Relaxed structures from a DFT study of these cases:
- solid Fe(C10H14O2)(CO)3 (C10H14O2 has SMILES CC(=O)OC1=CCC(C)(C)C=C1); molecular crystal
- gaseous Fe(C10H14O2)(CO)3 (C10H14O2 has SMILES CC(=O)OC1=CCC(C)(C)C=C1)

They can include metastable forms, forms that only their symmetry keeps from distorting, and reference structures, such as a clean host or a free molecule. Many lattices were held, and may come from another functional.

The crystal (Fe(C10H14O2)(CO)3), relaxed in rev-vdW-DF2 with the lattice free:
{"group": "P2_1/c", "cell": {"a": 9.614, "b": 13.979, "c": 11.921, "beta": 124.49}, "sites": [["C", "4e", 0.0648, 0.5357, 0.371], ["C", "4e", 0.1417, 0.6979, 0.98], ["C", "4e", 0.2377, 0.5097, 0.4897], ["C", "4e", 0.2592, 0.2197, 0.5256], ["C", "4e", 0.2704, 0.5358, 0.0134], ["C", "4e", 0.291, 0.634, 0.0807], ["C", "4e", 0.3014, 0.6206, 0.2142], ["C", "4e", 0.3188, 0.1708, 0.7566], ["C", "4e", 0.3805, 0.1077, 0.1649], ["C", "4e", 0.3873, 0.1324, 0.2831], ["C", "4e", 0.4179, 0.6732, 0.7677], ["C", "4e", 0.4567, 0.6782, 0.1157], ["C", "4e", 0.4791, 0.635, 0.3384], ["Fe", "4e", 0.4136, 0.2465, 0.6992], ["H", "4e", 0.0027, 0.5281, 0.6897], ["H", "4e", 0.007, 0.065, 0.0903], ["H", "4e", 0.0231, 0.6664, 0.9566], ["H", "4e", 0.0729, 0.59, 0.3086], ["H", "4e", 0.1317, 0.705, 0.8834], ["H", "4e", 0.1471, 0.5039, 0.9789], ["H", "4e", 0.1538, 0.73, 0.5218], ["H", "4e", 0.2165, 0.6715, 0.2184], ["H", "4e", 0.2582, 0.5483, 0.2189], ["H", "4e", 0.2769, 0.5429, 0.9244], ["H", "4e", 0.2802, 0.1215, 0.2902], ["H", "4e", 0.3705, 0.0138, 0.5861], ["H", "4e", 0.4508, 0.7109, 0.0295], ["H", "4e", 0.4951, 0.6296, 0.4366], ["O", "4e", 0.1576, 0.202, 0.4115], ["O", "4e", 0.2294, 0.072, 0.0519], ["O", "4e", 0.2577, 0.1217, 0.7964], ["O", "4e", 0.3066, 0.6258, 0.7488], ["O", "4e", 0.3682, 0.5528, 0.5323]]}

A free molecule (13 C, 1 Fe, 14 H and 5 O atoms), relaxed in rev-vdW-DF2:
33
pbc="F F F"
H 3.219 -3.737 2.081
H 2.72 -2.499 3.289
H 1.555 -3.723 2.764
H 1.646 2.58 -1.746
H 1.629 1.302 -2.988
H 2.145 0.918 -1.323
H -0.803 1.639 -3.534
H -0.772 3.027 -2.419
H -2.018 1.765 -2.238
H -1.17 -0.566 -2.254
H 0.578 -0.842 -2.212
H -0.398 2.661 0.046
H -0.617 -2.068 -0.291
H 0.957 1.347 1.792
O -2.331 -1.894 2.768
O -2.318 2.402 2.814
O -3.767 0.241 -0.872
O 2.374 -2.188 0.173
C -2.005 -1.027 2.066
C -1.996 1.548 2.094
C -2.863 0.277 -0.14
O 0.951 -1.355 1.757
C 1.952 -2.206 1.31
C 2.398 -3.102 2.427
C 1.439 1.513 -1.923
C -0.962 1.943 -2.487
C -0.257 -0.36 -1.671
C -0.022 1.168 -1.557
C -0.251 1.585 -0.102
C -0.387 -0.998 -0.307
C 0.466 0.889 0.932
C 0.398 -0.514 0.78
Fe -1.49 0.274 0.971

A free molecule (13 C, 1 Fe, 14 H and 5 O atoms), relaxed in rev-vdW-DF2:
33
pbc="F F F"
H -1.351 -3.18 -4.081
H -2.692 -2.964 -2.899
H -2.283 -1.644 -4.004
H 1.955 -1.569 2.466
H 3.2 -1.193 1.248
H 1.666 -1.954 0.746
H 3.287 1.247 1.853
H 2.165 0.87 3.183
H 1.789 2.191 2.047
H 2.013 1.614 -0.354
H 2.295 -0.073 -0.808
H -0.182 0.099 2.68
H 0.216 0.886 -1.985
H -1.62 -1.397 1.161
O -3.248 1.504 2.502
O 0.158 3.822 0.658
O -3.107 2 -1.763
O 0.312 -2.166 -2.36
C -2.462 1.414 1.65
C -0.397 2.803 0.57
C -2.378 1.711 -0.906
O -1.523 -1.09 -1.525
C -0.877 -1.931 -2.42
C -1.857 -2.472 -3.418
C 2.114 -1.22 1.433
C 2.222 1.183 2.128
C 1.601 0.596 -0.266
C 1.496 0.181 1.224
C 0.014 0.099 1.601
C 0.251 0.549 -0.944
C -0.855 -0.711 0.792
C -0.686 -0.466 -0.588
Fe -1.237 1.261 0.379
